Formula	Symmetry	Method	Density of states within about 0.2 eV of the Fermi level [states/eV per atom]
HfZrS₃Te	#156	OFR2	0.223